Compound  Space group  Case  Functional  Remark  Computed band gap [eV]  lab value
Ta3W5  I-4m2  -  DFT-LDA  -  0.00  -
ordered HfS1.5Se0.5  Pm  -  DFT-LDA  -  0.38  -
V2MoO8  Cmm2  under uniaxial strain of +2% in the [100] direction  DFT (PBEsol)  -  0.74  -
CdZn2Te3  P31m  -  HSEsol  -  1.73  -
ZrCu2Ni2Ga  Imm2  (001)-plane biaxial strain: +1%  HSE06 hybrid DFT  -  0.00  -
RbPbIrH6  F-43m  -  HSE06 hybrid DFT  -  3.14  -
YPt2Al3  P6/mmm  -  HSE06 hybrid DFT  -  0.00  -
chalcopyrite AgTlSe2  -  -  r2SCAN+SOC  doubtful: so small a gap may close between the k-points  0.02  AgTlSe2 (phase not stated): band gap 0.7 eV